DFT results

Task: estimate the r2SCAN result for the (211) facet of Ho2InGe2 (P4/mbm).
Answer: workfunction 3.94 eV

Q: What does r²SCAN+rVV10 give for LiGaO2 (Pnma)?
A: The E_f is -2.19 eV atom⁻¹.

Q: What does HSE06+D3 give for BaIn2SiS6 (P31)?
A: The average volume per atom is 24.1 Å³ per atom.

Q: What does HSE06 give for HfSn3O8 (P2/m)?
A: The calculated energy gap is 3.44 eV.

Task: estimate the r²SCANh result for NaCaMnV2(PO4)3 (C2/c).
Answer: net magnetization 0.00 μB per atom

Q: What does r²SCAN+rVV10 give for Ti5ZnSb2 (I4/mcm)?
A: The ρ is 6.54 g/cm³, the formation energy with respect to competing phases is -12 meV/atom, the cohesive energy is 4.50 eV atom⁻¹ and the density of states at the Fermi level is 0.69 per eV per atom.

Q: What does r2SCAN give for HgZn2Be3Te6 (Pmc21)?
A: The E_f is -0.42 eV atom⁻¹.

Task: estimate the r²SCAN+rVV10 result for Sr6P3N (R-3).
Answer: E_f -1.12 eV atom⁻¹

Q: What does r²SCAN+rVV10 give for Mg4TeSe3 (P-3m1)?
A: The E_f is -1.32 eV atom⁻¹.

Task: estimate the r2SCAN result for SrCe2O4 (Pnma).
Answer: bulk modulus K 83 GPa

Q: What does HSEsol give for Mg2CdSeS2 (Cmc21)?
A: The average volume per atom is 24.1 Å³ per atom.

Q: What does r2SCAN give for Mn4Fe10Si4Bi5 (Cmmm)?
A: The area-weighted mean surface energy from the Wulff construction is 0.62 J/m², the relative area of the most exposed facet family in the Wulff construction is 39 %, the flatness of the equilibrium crystal habit is 1.13, the elongation of the equilibrium morphology is 1.67, the particle sphericity from the Wulff construction is 0.84 and the formation energy ΔEf for a 5 nm crystallite is 0.188 eV atom⁻¹.

Task: estimate the r²SCAN+rVV10 result for K2Zn3Se4 (P-4m2).
Answer: bulk modulus K 44 GPa

Task: estimate the r²SCAN+U+rVV10 result for In2Ti5O11 (P-1).
Answer: E_f -2.82 eV atom⁻¹

Task: estimate the r2SCAN result for Mn2Co3As (P-3m1).
Answer: bulk modulus K 203 GPa

Task: estimate the r²SCAN+rVV10 result for Ca4Pb4Mg4W3TeO24 (P1).
Answer: net magnetization 0.00 μB per atom

Task: estimate the r2SCAN result for the (102) facet of Ti2VN3 (Pnma).
Answer: surface formation energy 1.64 J/m²

Q: What does r2SCAN give for the (20-1) surface of La4Y2O9 (C2/m)?
A: The ionization energy (IE) calculated with a semilocal XC functional is 5.95 eV and the electron affinity (semilocal DFT) is 2.04 eV.

Q: What does RPBE give for the (001) facet of LiMgFeCr2VO8 (C2/m)?
A: The adsorption energy of atomic hydrogen at the GGA-RPBE level is -0.35 eV, the *OH adsorption energy ΔE from RPBE is -1.02 eV and the energy of adsorption of H minus that of OH using the Hammer–Hansen–Nørskov revised PBE (RPBE) functional is 0.67 eV.

Task: estimate the r²SCAN+rVV10 result for K3NaMgCl6 (R-3c).
Answer: ρ 2.23 g/cm³, formation energy with respect to competing phases -8 meV/atom and cohesive energy 3.51 eV atom⁻¹

Task: estimate the r²SCAN+rVV10 result for Pt7Au3Se20 (C2/m) (nonmagnetic calculation).
Answer: ρ 9.46 g/cm³, cohesive energy 3.87 eV atom⁻¹ and density of states at the Fermi level 0.303 per eV per atom

Task: estimate the r²SCAN+rVV10 result for KSc21Te32 (P2/m).
Answer: average volume per atom 30.2 Å³ per atom

Q: What does r2SCAN give for Fe2Au3B (P21/m) (elements: metals)?
A: The formation energy E_f of the most favorable swap defect between two different elements is 0.83 eV.

Task: estimate the r²SCAN+U+rVV10 result for CoMnO4 (Pmc21).
Answer: ρ 4.84 g/cm³ and formation energy with respect to competing phases 145 meV/atom

Q: What does r²SCAN+rVV10 give for the (001) surface of Sc6GeS3 (P21/m)?
A: The surface formation energy is 1.30 J/m².

Task: estimate the r2SCAN result for the (110) facet of Lu2CuAl (P4/mmm).
Answer: workfunction 3.68 eV

Task: estimate the r2SCAN result for TlGa11As12 (P3m1).
Answer: net magnetization 0.00 μB per atom

Task: estimate the r2SCAN result for Zr2Be4H3 (P6/mmm).
Answer: shear modulus of elasticity 123 GPa and elastic modulus 284 GPa

Q: What does r2SCAN give for CsKYSc8Zr5N16 (P2/m)?
A: The shear modulus of elasticity is 107 GPa and the elastic modulus is 266 GPa.

Task: estimate the r²SCAN+U result for Ti10O13 (C2/m).
Answer: net magnetization 0.00 μB per atom

Q: What does r2SCAN give for Mn2C (Pbcn)?
A: The net magnetization is 1.78 μB per atom.

Task: estimate the HSE06 result for PbMg2O4 (Imma).
Answer: calculated energy gap 2.54 eV